Calculated properties

* 4H-silicon carbide, N atom occupying a C lattice site neighboring a Mg atom occupying a Si lattice site, global-minimum configuration found for each charge state: DD-r2SCAN (remark: not checked against measurements) lowest eigenvalue of the elastic dipole tensor in charge state 0 (positive for lattice expansion) 2.5 eV, second-largest principal component of the elastic dipole tensor for charge state 0 (positive if the defect expands the lattice) 5.5 eV, largest eigenvalue of the defect force-dipole tensor at charge 0 (positive when the defect expands the lattice) 10.5 eV
* alpha-aluminum oxide (space group R-3c), Y atom occupying an Al lattice site neighboring a Ca atom occupying an Al lattice site, global-minimum configuration found for each charge state: HSE (remark: the supercell may bias an open shell's anisotropy; not checked against measurements) lowest eigenvalue of the elastic dipole tensor in charge state 0 (positive for lattice expansion) 27.4 eV, second-largest principal component of the elastic dipole tensor for charge state 0 (positive if the defect expands the lattice) 42.4 eV, largest eigenvalue of the defect force-dipole tensor at charge 0 (positive when the defect expands the lattice) 48.6 eV
* monoclinic hafnia, W atom occupying a Hf lattice site neighboring a C atom occupying an O lattice site, global-minimum configuration found for each charge state: DD-r2SCAN (remark: not checked against measurements) lowest eigenvalue of the elastic dipole tensor in charge state 0 (positive for lattice expansion) -3.1 eV, second-largest principal component of the elastic dipole tensor for charge state 0 (positive if the defect expands the lattice) -2.0 eV, largest eigenvalue of the defect force-dipole tensor at charge 0 (positive when the defect expands the lattice) 2.6 eV